r²SCAN ΔSCF on r²SCAN+rVV10 geometries predicts that an N atom (in C9H24HfN3; bonded to 2 C and Hf; one of 3 alike) of the adsorbed product of the step N-H* + Hf(NEtMe)4 → N-Hf(NEtMe)3* + HNEtMe on AlN(10-10) fully covered with Al-NH2 and N-H groups (one NH2 per top Al, one H per top N) (at a coverage of 1.08/nm²) (remark: its lab check passed, but had no case like this; the product may have lower forms) has an EB(N 1s) (adsorbate-free surface E_vac = 0, calibrated to one experimental line) of 401.23 eV, a XPS chemical shift of N 1s from the substrate component of 0.36 eV, a N 1s core-level shift excluding final-state screening, relative to the same line of the substrate of -0.01 eV and a N 1s XPS shift due to final-state effects, measured from the substrate's own peak of 0.37 eV.